According to SG4, Zr substituting for Hf in HfTiSi2O8 (Pm) (1 in 4) (remark: doubtful: it includes the strain energy of another functional's geometry) has a substitution energy of 0.54 eV.

At the r2SCAN level, barium-site lanthanum (next to 4 Ag and 3 Cu) in Ba2AgCu (Pmc2_1) (1 in 16) shows a substitution energy of 0.21 eV.

According to HSE06, strontium-site lanthanum in Sr2TiTaO6 (Fm-3m) (1 in 8) (remark: doubtful: it includes the strain energy of another functional's geometry) has a substitution energy of 0.33 eV.

At the PBEsol level, bromine-site iodine in Cs2CuBrCl6 (I4/mmm) (1 in 4) shows a substitution energy of -0.23 eV.